SiAs2Se4 (Pccm) | rev-vdW-DF2 | D_calc: 4.39 g/cm3 | energy relative to the most stable decomposition products: 160 meV atom⁻¹ | density of states at the Fermi energy: 0.38 per eV per atom
ScNb7Ni2 (P4/mmm) | r2SCAN | D_calc: 8.01 g/cm3 | energy relative to the most stable decomposition products: 62 meV atom⁻¹ | cohesive energy Ec: 5.92 eV atom⁻¹ | density of states at the Fermi energy: 1.00 per eV per atom
Pd8SiS (P-4) | r2SCAN | D_calc: 10.19 g/cm3 | energy relative to the most stable decomposition products: 23 meV atom⁻¹ | cohesive energy Ec: 4.38 eV atom⁻¹ | density of states at the Fermi energy: 0.49 per eV per atom
LiVMo2Se6 (P63/mcm) | r2SCAN | D_calc: 5.89 g/cm3 | energy relative to the most stable decomposition products: 46 meV atom⁻¹ | cohesive energy Ec: 4.14 eV atom⁻¹